Simulation summary

PET-OMat-S (machine-learned potential) predicts that La4Au3Pb (space group Pmm2, #25) has an atomic volume of 29.6 Å³ per atom.
HISS gives HgMg3Se3Te (space group P3m1) a computed energy gap of 1.59 eV.
PET-OMat-S (machine-learned potential) gives Ba2InP2 (space group Cmc2_1, #36) an atomic volume of 32.8 Å³ per atom.
PET-OMat-S (machine-learned potential) gives Sr2IrCu (space group R3m, #160) a single-crystal elastic constant C44 of 13.07 GPa, a Poisson's ratio (Hill) of 0.279, a longitudinal wave velocity of the polycrystalline aggregate of 3.274 km s⁻¹, an aggregate shear-wave velocity V_S of 1.814 km s⁻¹ and a θ_D from elastic constants of 191.5 K.
DFT (r2SCAN) gives Rb2MnBr4 (space group Fmmm, #69) (uniaxial [001] strain of -2%) a computed energy gap of 3.34 eV.
HSE06+D3(BJ) gives Sn3GeS4Se4 (space group P2/m, #10) a computed energy gap of 1.23 eV.
mBJ gives KIrSe2 (space group P-3m1, #164) a computed lowest direct band-gap energy E_dir of 1.841 eV.
EAM (force field) gives Zr5Ni4Al (space group P4/m) (-1.6% uniaxial strain along [110]) an atomic volume of 16.9 Å³ per atom.